hexagonal molybdenum phosphide (MoP) (No. 187), self-supporting film (orientation (10-10), thickness 1.12 nm), 8 atomic layers, unlike faces with the top one P-terminated, with 9.7 O atoms/nm² adsorbed in an ordered layer on the top face, 300 K, current along [1-210]
functional: PBEsol on rescaled r2SCAN geometries
remark: not checked against measurements
ballistic conductance per width: 7.38 G₀/nm
ballistic conductance per cross-sectional area: 0.514 ×10¹⁵ S/m²
ratio to the bulk's ballistic conductance per area: 0.819
ratio to the bulk's conductivity (at the same constant relaxation time): 0.606
ratio to the clean film's ballistic conductance (along the same crystal direction): 0.909

anatase polymorph of TiO2 with 1 O-site vacancy and substitution of 2 Ti by Nd per 16 formula units, lowest arrangement found, stress-free, space group P1, the ideal anatase cell's axes a ≤ b
functional: r2SCAN+rVV10
remark: not checked against measurements; the anatase cell is partly reconstructed; an anion lies between two sites, so this means little; functionals give different space groups; includes local shifts around the defects
mean polar displacement of Ti along a: 0.005 Å
mean polar displacement of Ti along b: 0.019 Å
mean polar displacement of Ti along c: 0.036 Å

aqueous Si–F bond cleavage in SiH3-F by H2O with the assistance of HF, 3 further explicit waters, etchant at 1 mol/L, associative path
functional: PBE0-D3(BJ)/SMD//B3LYP-D4
remark: this method missed its lab check
Gibbs energy of the product complex relative to the separated reactants (25 °C): 36.2 kJ/mol

glassy As2Se3, reaction Se-Se + H2O → Se-OH + H-Se of one molecule with one Se-Se bond, at one 2.37 Å bond picked as typical, with the attacked Se bonded to 1 Se and 1 As, and the leaving Se to 1 Se and 1 As at an angle of 101° to the bond
functional: rev-vdW-DF2 on r2SCAN+rVV10 geometries
remark: not checked against measurements; a learned potential made the glass
energy of the molecule beside the bond before it reacts (relative to the free gas and the empty glass): -0.29 eV

monoclinic ZrO2 (P21/c), Al on Zr's site next to interstitial H, charge -1, spin 1/2, about C1 symmetry, nucleus: O with 4 Zr at 2.16 to 2.28 Å, 2.18 Å from the atom with the most spin
functional: PBEsol on HSE06 geometries
remark: this charge is never the stable one; the sign means little, as η is near 1
quadrupole coupling eQVzz/h of ¹⁷O: 0.40 MHz

amorphous indium zinc oxide with an atomic In:Zn ratio of 1:1, Zn atom (bonded to 4 O; 3.83 Å from the defect) at interstitial H (charge -1; as a hydroxyl; nearest metals Zn at 2.6 Å, Zn at 2.6 Å, In at 2.7 Å, In at 2.7 Å and Zn at 3.0 Å)
functional: r²SCAN
remark: such values missed their lab check; a learned potential made the glass; it may ionize in a larger cell; metals trap two of the electrons, and in HSE06 such forms are almost never as stable as charge +1; includes a lasting rearrangement of the glass
quadrupole coupling C_Q of ⁶⁷Zn: -17.4 MHz
field-gradient asymmetry η: 0.71

aluminum nitride (AlN), Hf_Al–C_N complex, charge -1, spin 1/2, about Cs symmetry, nucleus: Al with 1 C at 1.90 Å and 3 N at 1.90 to 1.91 Å, 3.22 Å from the atom with the most spin
functional: HSE
remark: the isotropic part lacks core polarization
principal ²⁷Al hyperfine value (smallest in size): 27.2 MHz
principal ²⁷Al hyperfine value (middle in size): 27.3 MHz
principal ²⁷Al hyperfine value (largest in size): 29.9 MHz

theta-Al2O3, H_i–V_Al complex, charge +1, spin 3/2, on the Al site with 4 O at a mean 1.77 Å, about Cs symmetry, nucleus: H with 1 O at 0.96 Å, part of the defect, 6.31 Å from the atom with the most spin
functional: PBEsol on HSE06 geometries
isotropic ¹H hyperfine coupling a: -0.14 MHz
axial ¹H hyperfine coupling b (A∥ = a + 2b): 0.70 MHz
net spin on the atom (in its Voronoi cell): 0.001 electrons

diffusion of the interstitial O in bulk fluorite CoSi2
functional: RPBE
remark: not checked against measurements
migration barrier: 0.88 eV

α-cristobalite SiO2(101) with 4.9 single silanols per nm², etch step (*O)SiF2(CH3) + HCl(g) → *OH + SiClF2(CH3)(g) (HCl breaking the last Si-O back bond), 1.63 nm² cell
functional: transition-state theory on rev-vdW-DF2//r2SCAN+rVV10
remark: r2SCAN+rVV10 missed its lab check on barriers
log10 of the rate of crossing the barrier in s⁻¹ (from the gas at 1 Torr, per free site, 25 °C): -14.2
log10 of the rate of crossing the barrier in s⁻¹ (from the gas at 1 Torr, per free site, 250 °C): -7.3
log10 of the rate of crossing the barrier in s⁻¹ (from the gas at 1 Torr, per free site, 600 °C): -3.6
log10 of the rate constant of crossing the barrier in s⁻¹ (from the adsorbed state, 25 °C): -9.1
log10 of the rate constant of crossing the barrier in s⁻¹ (from the adsorbed state, 250 °C): -0.3
log10 of the rate constant of crossing the barrier in s⁻¹ (from the adsorbed state, 600 °C): 4.4

amorphous indium zinc oxide with an atomic In:Zn ratio of 1:3, O atom (bonded to 2 In and 2 Zn at 2.04 to 2.17 Å), defect-free, quenched sample 5
functional: r²SCAN
remark: such values missed their lab check; a learned potential made the glass; the sign means little, as η is near 1
quadrupole coupling C_Q of ¹⁷O: 2.49 MHz
field-gradient asymmetry η: 0.95

F- and NH-terminated amorphous Si3N4 (4.3 and 4.3 per nm², respectively), surface Si atom (bonded to F and 3 N; 1.7 Å below the adsorbate-free surface's top heavy atom) beside adsorbed atomic O, coverage 0.86 per nm²
functional: HSE06 ΔSCF on r2SCAN+rVV10 geometries
remark: its lab check passed, but had no case like this; one small patch, and a learned potential made the glass; the surface is metastable, as it has a lower form; a bond of the surface opens
core-level Si 2p3/2 binding energy (from the vacuum level of the adsorbate-free surface, calibrated to one measured line): 107.61 eV
core-level Si 2p3/2 binding-energy shift (relative to the substrate's own line): 0.52 eV

amorphous InGaZnO4 generated with a cooling rate of 270 K/ps, O atom (neighbours In at 2.05 Å (which has 5 O), In at 2.08 Å (6 O), In at 2.12 Å (6 O); 3.73 Å from the defect) at an O vacancy (charge 0; the missing O was bonded to 2 In and 1 Ga; nearest metals Ga at 1.1 Å, In at 2.0 Å, In at 3.0 Å, Zn at 3.2 Å and In at 3.6 Å), 1 eV broadening, energy scale calibrated to ZnO's measured peak
functional: r2SCAN with half a core hole
remark: such values missed their lab check; a learned potential made the glass; includes a lasting rearrangement of the glass
onset of the O K-edge absorption (where the cross-section reaches 0.25 Mb): 530.90 eV
centroid of the O K-edge absorption (over 528 to 548 eV): 538.53 eV
peak energy of the O K-edge absorption (1st of 3 peaks): 532.7 eV
peak energy of the O K-edge absorption (2nd of 3 peaks): 538.2 eV
peak energy of the O K-edge absorption (3rd of 3 peaks): 539.9 eV

amorphous indium gallium oxide with an atomic In:Ga ratio of 1:2, O atom (bonded to 2 In and 1 Ga; 2.78 Å from the defect) at an O vacancy with one H 2.7 Å away (charge -1; as H on metal; the missing O was bonded to 1 In and 2 Ga; the metals nearest to the vacant site are Ga at 0.8 Å, In at 2.3 Å, Ga at 2.8 Å, Ga at 3.2 Å and Ga at 3.5 Å)
functional: HSE06 on r2SCAN geometries
remark: such values missed their lab check; a learned potential made the glass; metals trap two of the electrons, and in HSE06 such forms are almost never as stable as charge +1
quadrupole coupling C_Q of ¹⁷O: 6.23 MHz

hydroxylated monoclinic HfO2(-111), with 2.3 terminal OH, 2.3 bridging OH and 2.3 H2O per nm², surface O atom (bonded to H and Hf, and to Hf of the adsorbate; accepting an H bond from O; level with the adsorbate-free surface's top heavy atom) beside intact adsorbed HfCl4, coverage 0.76 per nm²
functional: r2SCAN+rVV10
remark: a bond of the surface opens
bond length O-H: 0.97 Å
bond length O-Hf: 2.22 Å
bond length O-Hf (to the adsorbate): 2.16 Å
hydrogen-bond length from H to its acceptor (accepted from O): 1.74 Å

Cl_Cu substitution at the metastable configuration of the coincidence-site-lattice interface between Al-terminated θ-CuAl2(001) and Ta-terminated WC-type TaN(0001), substituting for Cu 2.2 Å from the interface plane, one solute atom per 1.08 nm², matched at 3:15 surface cells, rotated by 15°, TaN strained by 0.1% and -3.7%
functional: r²SCAN
remark: not checked against measurements; an idealized interface, with no sites tried inside the TaN; the clean interface may be only metastable; may depend strongly on the coverage; the solute relaxes over 1 Å off that site
segregation energy from its most stable form, off the lattice sites beside an empty Cu site, in bulk CuAl2 (negative if bound): -1.36 eV

an extra Cl atom in amorphous Ti42Si8N50, mean over cells, most stable site half filled in equilibrium with ideal Cl2 gas
functional: RPBE on rescaled r2SCAN geometries
remark: not checked against measurements; a most stable site has a host atom moved to another place, and a lower one may have been missed; the glass itself settled at a site, which makes this unsure; a site's energy may be too low, if the glass itself settled; a learned potential made the glass
log10 of the gas pressure in bar (25 °C): -35.1
log10 of the gas pressure in bar (100 °C): -26.2
log10 of the gas pressure in bar (400 °C): -10.5

Ti atom inserted into amorphous HfSiO4, charge +2, mean over cells' lowest sites
functional: r²SCAN
remark: a learned potential made the glass
Bader charge of Ti: 1.76 e
net spin moment: 1.3 μB

amorphous Ga-Zn oxide (Ga:Zn = 2:1), O atom (bonded to 2 Ga; to 3 Ga without the defect; 2.61 Å from the defect) at interstitial H (charge +1; as a hydroxyl; nearest metals Ga at 2.4 Å, Ga at 2.4 Å, Ga at 2.6 Å, Ga at 2.9 Å and Ga at 2.9 Å)
functional: HSE06 on r2SCAN geometries
remark: such values missed their lab check; a learned potential made the glass; includes a lasting rearrangement of the glass
quadrupole coupling C_Q of ¹⁷O: -7.16 MHz

gaseous GaMe(NMe2), name: (dimethylamido)(methyl)gallium
functional: G0W0@ωB97X-D3(BJ)//ωB97X-D3(BJ)
remark: not checked against measurements
binding energy of occupied level 13 (counted from the highest, with levels of like energy grouped): 19.9 eV
binding energy of occupied level 14 (counted from the highest, with levels of like energy grouped): 21.9 eV
binding energy of occupied level 15 (counted from the highest, with levels of like energy grouped): 22.7 eV
binding energy of occupied level 16 (counted from the highest, with levels of like energy grouped): 25.5 eV
binding energy of occupied level 17 (counted from the highest, with levels of like energy grouped): 27.3 eV

Ge–Ge bond-breaking reaction of NH4⁺/HF2⁻ with GeH2(OH)-GeH3, a cluster model for germanium, in water, 3 further explicit waters, etchant at 1 mol/L, its parts already together, an alternative to the lowest path found, associative path
functional: LC-ωPBE-D3(BJ)/SMD//B3LYP-D4
remark: this method missed its lab check; rough, as a constrained structure stands in for a saddle; ωB97M-V's barriers for Ge and SiGe are far above those from measured etch rates
Gibbs energy barrier at 25 °C (largest rise from the reactants or any minimum reached first): 150.4 kJ/mol

bare r-TiO2(110) (rutile phase), C atom (in C2H6N; bonded to 3 H and N; one of 2 alike) of reacted Hf(NMe2)4 (split into C6H18HfN3 (on O and Ti) and C2H6N (on Ti)), coverage 0.87 per nm²
functional: HSE06 ΔSCF on r2SCAN+rVV10 geometries
remark: its lab check passed, but had no case like this; other products may be lower
core-level C 1s binding energy (from the vacuum level of the adsorbate-free surface, calibrated to one measured line): 291.24 eV

bare (0001)-oriented Ru, band of the rock of CH3 bonded to three Ru (the higher in wavenumber of 2 such; one mode per cell) at the reacting site after the step OMe* → O* + CH3* (earlier: OMe is adsorbed alone), 1.0 nm² cell
functional: rev-vdW-DF2
remark: not checked against measurements; the product may have lower forms
infrared intensity (per cell, field normal to the surface): 0.0 km/mol

aqueous cleavage of the Si-O bond of SiH2(SiH3)-OH (a cluster model of silicon) by OH⁻, 3 further explicit waters, etchant at 1 mol/L, associative path
functional: ωB97M-V/SMD//B3LYP-D4
remark: this method missed its lab check
Gibbs energy of the reactant complex relative to the separated reactants (25 °C): -10.2 kJ/mol
Gibbs energy of the first transition state relative to the separated reactants (Si-O forms, 25 °C): 40.2 kJ/mol
Gibbs energy of the intermediate relative to the separated reactants (adduct, 25 °C): 11.8 kJ/mol
Gibbs energy of the second transition state relative to the separated reactants (Si-O breaks, 25 °C): 35.9 kJ/mol
Gibbs energy of the product complex relative to the separated reactants (25 °C): -14.4 kJ/mol